Simulation summary

Q: What does r²SCAN+rVV10//rev-vdW-DF2 give for the reaction Ru(C2H5)Cp(CO)2* + H* → Ru(C2H5)(CO)2* + CpH* on Ru(0001) precovered with 7.5 H per nm² (1.59 nm² cell) (remark: the same calculation in rev-vdW-DF2 missed its lab check on clean surfaces' barriers; a lower path, on which other bonds change too, may exist; DFT didn't follow the whole path; the clean surface's cell may differ in width; the clean surface's value is doubtful)?
A: The ΔΔE_TS (covered − clean, each vs. gas phase) is 0.90 eV.

Task: estimate the RPBE//rev-vdW-DF2 result for Mo(C₆H₆)(CO)₃* → Mo(C₆H₆)(CO)₂* + CO* on Mo(110) precovered with 11.4 O atoms/nm² (1.75 nm² cell) (remark: the layer has a lower arrangement that the search missed; the layer rearranges into a higher form than its reference, and a lower one may exist; the clean surface's cell may differ in width).
Answer: ΔΔE_TS (covered − clean, each vs. gas phase) 3.79 eV